α-Al2O3 [R-3c], As on Al's site, charge -3, spin 1/2, about C1 symmetry, nucleus: Al with 6 O at 1.83 to 1.98 Å, 4.56 Å from the atom with the most spin | PBEsol on HSE06 geometries (remark: this charge is never the stable one) | ²⁷Al nuclear quadrupole coupling constant (NQCC) -3.01 MHz | ∫(ρ↑ − ρ↓) dV over the atom's Voronoi cell 0.007 electrons
aluminium nitride, (V_N + C_N) complex, charge +3, spin 1/2, about Cs symmetry, nucleus: Al with 3 N at 1.87 to 1.88 Å and 1 C at 2.08 Å, 2.08 Å from the atom with the most spin, mean of 2 alike | r²SCAN on HSE06 geometries | ²⁷Al nuclear quadrupole coupling constant (NQCC) 8.58 MHz | ∫(ρ↑ − ρ↓) dV over the atom's Voronoi cell 0.051 electrons